First-principles data

| Formula | Symmetry | System | Theory | Remark | Result |
|---|---|---|---|---|---|
| BNbO₄ | F4̄3m | (110)-oriented surface, 5.4 Å thick | DFT (LDA) | - | E_vac − E_CBM 5.03 eV |
| In₂Ga₅Sb₇ | R3m | neutral Ga vacancy (site 4 of 5), 42-atom simulation cell | HISS | doubtful | M_tot per cell 0.500 μB; highest spin magnetic moment among all atomic sites 0.098 μB |
| IrRh₃ | Pmmm | (110)-oriented surface, 6.6 Å thick | DFT (r2SCAN) | - | mean density of states in a window of roughly ±0.2 eV centred on EF 1.428 states/eV per atom |
| GeSi₄C₂ | Cm | Al atom occupying a Si lattice site (site 5 of 8), 1 in every 24 substituted | BEEF-vdW | - | substitutional energy 0.77 eV |